rev-vdW-DF2 with spin-orbit coupling predicts that a two-layer MoSe2/MoSSe heterostack (bottom to top: MoSe2, then S-Mo-Se, on sites AbA BaB) (site letters run upward, cations lowercase and anions uppercase, layers constrained to equal in-plane lattice constants) (remark: not checked against measurements) has a valence band maximum relative to the vacuum above (at K) of -4.770 eV, a share of the valence band maximum on layer 1 from the bottom of 100 %, a share of the valence band maximum on layer 2 from the bottom of 0.00 %, a conduction band minimum relative to the vacuum above (at K) of -4.005 eV, a share of the conduction band minimum on layer 1 from the bottom of 0.00 % and a share of the conduction band minimum on layer 2 from the bottom of 100 %.
r²SCAN+rVV10 predicts that a neutral Ge atom on Al's site in clean AlN(11-20) (1.07 nm² cell) (remark: its k-points omit Γ, so the gap may be too wide; the reference has a trapped carrier, so it depends on that one's depth) has a theoretical gap of the thin slab with its surface states (with Ge in the top atomic layer) of 1.60 eV and a theoretical gap of the thin slab with its surface states (with Ge in the second atomic layer) of 0.91 eV.
rev-vdW-DF2 gives BOC(CF3)(CHC(CF3)(O)) adsorbed on the Ir(111) surface a shortest bond from adsorbate B to surface Ir of 2.10 Å, a shortest bond from adsorbate C to surface Ir of 2.13 Å, a shortest bond from adsorbate O to surface Ir of 2.00 Å, a B-O bond length within the adsorbate of 1.38 Å, a longest O-C bond length within the adsorbate of 1.46 Å and a longest C-C bond length within the adsorbate of 1.56 Å.
HSE06 ΔSCF on r²SCAN+rVV10 geometries gives an N atom (bonded to C and W, and to Al of the surface) of intact adsorbed W(NtBu)2(NMe2)2 on bare, unpassivated (0001) surface of the α polymorph of Al2O3 (adsorbed at an areal density of 0.73/nm²) (remark: not checked against measurements) a core-level N 1s binding-energy shift (relative to N bonded to C and W in gaseous W(NtBu)2(NMe2)2) of 0.83 eV.